According to r²SCAN with HSE06 band edges, Co on Li's site in Li5TaO5 (C2/m) (site 4i at 0.29 0 0.15) has a (3+/4+) thermodynamic transition level above the valence band edge of 0.46 eV.
According to r²SCAN, InPt$_{2}$Np$_{2}$ (No. 127) has a Pt-site V$_{zz}$ of 25.8 ×10²¹ V/m² and an EFG asymmetry parameter η at the Pt site of 0.45.
According to r²SCAN, Sr2AuGa (P21/m) has an Au-site V$_{zz}$ of -37.3 ×10²¹ V/m², an EFG asymmetry parameter η at the Au site of 0.33, an Au quadrupolar coupling magnitude of 493 MHz and a highest pure quadrupole resonance frequency of gold of 251 MHz.
At the r²SCAN+rVV10 shifted to the HSE06 gap level, CrCoRb$_{2}$S$_{4}$ (No. 70) shows a theoretical absorption onset relative to the band gap of 0.02 eV, a direct optical absorption onset E$_{onset}$ at 10 μm⁻¹ of 1.02 eV, a direct optical absorption coefficient α at λ = 589 nm of 2.8 per μm and a maximum theoretical PV efficiency for a 0.5-micrometer-thick absorber (direct absorption only) of 30.3 %.
According to DD-RSH-CAM, a Cu$_\text{Cd}$ center in černýite (SnCdCu$_{2}$S$_{4}$) has an acceptor ionization energy (−/0) of 1.05 eV and a (−/0) thermodynamic transition level below the conduction band edge of 0.64 eV.
At the r²SCAN + SOC level, LiVO2 (C2/m) shows a μ$_{orb}$ of V (spins ∥ [1 0 0.53]) of -0.031 μ_B.
At the r²SCAN level, AuYO$_{3}$ (No. 11) shows an Au-site V$_{zz}$ of -17.5 ×10²¹ V/m², an EFG asymmetry parameter η at the Au site of 0.74, an Au quadrupolar coupling magnitude of 232 MHz and a highest pure quadrupole resonance frequency of gold of 126 MHz.
According to r²SCAN, Pt$_{6}$IrMn (No. 12) has an EFG asymmetry parameter η at the Mn site of 0.51, an Ir-site V$_{zz}$ of -2.95 ×10²¹ V/m² and an EFG asymmetry parameter η at the Ir site of 0.53.
At the r²SCAN level, iridium-193 Mössbauer spectra of IrRhRuTa (No. 47) shows a Mössbauer quadrupole splitting of iridium of -0.42 mm/s, an Ir-site V$_{zz}$ of -2.65 ×10²¹ V/m² and an EFG asymmetry parameter η at the Ir site of 0.44.
At the r²SCAN+rVV10 level, Ba2RhZn (P63/mmc) shows a distance to the convex hull of 0.0 meV/atom, a cohesion energy of 3.32 eV atom⁻¹, a DOS(E$_{F}$) of 0.45 per eV per atom, a bare electronic specific heat coefficient γ of 4.20 mJ/(mol K²) and a crystallographic density D$_{x}$ of 5.19 g/cm^3.
At the r²SCAN+rVV10 with HSE06 band edges level, a film of Bi$_{2}$O$_{2}$Se(103) on AgSbF$_{6}$(110) shows a conduction-band edge of the film above that of the substrate of -0.82 eV.
At the r²SCAN with HSE06 band edges level, a S$_\text{O}$ center in KPO$_{3}$ (No. 14) (crystallographic site 4e at (0.27, 0.55, 0.03), synthesis conditions most favoring the defect) (remark: further charges may be stable) shows a defect formation energy at the valence band maximum (q = 0) of 0.21 eV.
At the r²SCAN with HSE06 band edges level, a Nb$_\text{Hf}$ center in TiHfO$_{4}$ (No. 88) (under the most favorable growth conditions for the defect) (remark: further charges may be stable) shows an E$_{form}$ (E$_{F}$ at midgap) of -0.50 eV.
According to r²SCAN+U, NiCuAgF$_{6}$ (No. 163) (at a temperature of 300 K) has a frequency below which phonons contribute 50% of κ$_{L}$ of 55 cm^-1 and a frequency below which phonons contribute 90% of κ$_{L}$ of 183 cm^-1.
According to r²SCAN, GaIr$_{2}$TiCa (No. 119) has an Ir-site V$_{zz}$ of -19.7 ×10²¹ V/m², an EFG asymmetry parameter η at the Ir site of 0.70, an Ir quadrupolar coupling magnitude of 389 MHz and a highest pure quadrupole resonance frequency of iridium of 210 MHz.
According to r²SCAN + SOC, Fe$_{9}$HfMg$_{2}$ (No. 166) has an orbital magnetic moment of hafnium with spins along c of -0.042 μ_B and a m$_{L}$(Hf) with spins along the a direction of -0.045 μ_B.
According to r²SCAN+rVV10, Ba$_{7}$TeSe$_{5}$ (No. 63) has a formation energy per atom of -2.1 eV atom⁻¹.
According to r²SCAN with HSE06 band edges, interstitial Ba in scheelite-type BaMoO4 (I41/a) (remark: further charges may be stable) has an E$_{ZPL}$ (hole capture, initial charge +1) of 4.07 eV, a reorganisation energy λ for hole capture by a centre of charge +1 of 1.51 eV, a PL band maximum ħω_max for radiative capture of a VBM hole in charge state +1 of 2.56 eV and a luminescence band width at 300 K for capture of a hole by the defect with charge +1 of 0.77 eV.
According to r²SCAN, NpNaS$_{2}$ (No. 166) has a spontaneous magnetization of 0.48 T.
According to r²SCAN + SOC, antifluorite ReK$_{2}$Cl$_{6}$ (No. 225) has an orbital magnetic moment of rhenium with spins along c of -0.108 μ_B, an orbital magnetic moment of chlorine with spins along c of 0.010 μ_B, a μ$_{orb}$ of Re (spins ∥ [110]) of -0.110 μ_B and a μ$_{orb}$ of Cl (spins ∥ [110]) of 0.010 μ_B.
According to r²SCAN + SOC, PtCo$_{4}$Sc$_{5}$ (No. 123) has a magnetocrystalline anisotropy coefficient of -0.11 MJ/m³ and a MCA energy of -0.027 meV per magnetic atom.
According to r²SCAN + SOC, MnRh4Ga3 (Pmmm) has a m$_{L}$(Mn) with spins along the a direction of 0.019 μ_B and an orbital magnetic moment of manganese with spins along c of 0.017 μ_B.
At the r²SCAN with HSE06 band edges level, a V$_\text{O}$ center in Nb$_{3}$CuO$_{8}$ (No. 14) (on the 4e position, fractional coordinates 0.15, 0.07, 0.45) (remark: further charges may be stable) shows a (2−/0) thermodynamic transition level below the conduction band edge of 0.32 eV.
According to r²SCAN, PtFe$_{2}$Nb (No. 123) has a Pt-site V$_{zz}$ of -4.04 ×10²¹ V/m² and an EFG asymmetry parameter η at the Pt site of 0.00.
At the r²SCAN with HSE06 band edges level, a Ba$_\text{Au}$ center in Au$_{2}$Sr$_{4}$BaO$_{8}$ (No. 139) (remark: further charges may be stable) shows a zero-phonon line energy E$_{ZPL}$ for capture of an electron by the defect with charge 0 of 1.63 eV, a lattice relaxation energy for electron capture by the 0 charge state of 0.71 eV, an avg. phonon energy (e⁻ capture at q = 0) of 46 meV, a lower bound on the electron–phonon coupling strength (Huang–Rhys S) for electron capture at defect charge 0 of 15.6, a classical barrier for electron capture by multiphonon emission at a center of charge 0 of 0.29 eV and an E$_{em}$ (radiative e⁻ capture, initial charge 0) of 0.91 eV.
At the r²SCAN level, GaPtZr$_{4}$ (No. 124) shows a mean atomic volume of 20 Å³/atom.
According to r²SCAN+U, a randomly substituted solid solution of Zn$_{0.625}$Ni$_{0.375}$TiO$_{3}$ (No. 148) has an energy of mixing of 0.6 meV/atom, a regular-solution interaction parameter of 0.014 eV per shared site and a net spin magnetic moment per atom of 0.00 μB per atom.
According to r²SCAN + SOC, Pd$_{9}$MnLa$_{2}$ (No. 123) has a magnetocrystalline anisotropy coefficient of 0.015 MJ/m³ and a MCA energy of 0.020 meV per magnetic atom.
According to r²SCAN + SOC, CrMn$_{4}$Se$_{8}$ (No. 166) has a m$_{L}$(Cr) with spins along the a direction of -0.004 μ_B.
According to r²SCAN + SOC, hexagonal Ge$_{2}$Sb$_{2}$Te$_{5}$ (No. 164) (remark: The undoped crystal's own electrons and holes change the coefficient by 10 μV/K or more up to 10¹⁸ per cm³ at 300 K, up to 10¹⁹ at 600 K and up to 10²⁰ at 900 K, and the second set's often at heavier doping and lower temperature too. Those values hang on the gap, and on giving electrons and holes the same relaxation time. r2SCAN usually makes a gap too narrow. HSE06 gives these bands a gap of 0.25 eV) has a S (undoped, 300 K) of 51 μV K⁻¹, a S (undoped, 600 K) of 88 μV K⁻¹ and a S (undoped, 900 K) of 61 μV K⁻¹.
According to r²SCAN, Ni4RhPt4 (I4/mmm) has a Pt-site V$_{zz}$ of 2.24 ×10²¹ V/m² and an EFG asymmetry parameter η at the Pt site of 0.04.
At the r²SCAN+rVV10 with HSE06 band edges level, a film of MgSiAs$_{2}$(001) on ZnSnP$_{2}$(100), fit 3 (remark: not checked against measurements) shows a valence-band edge of the film above that of the substrate of 0.01 eV and a conduction-band edge of the film above that of the substrate of 0.05 eV.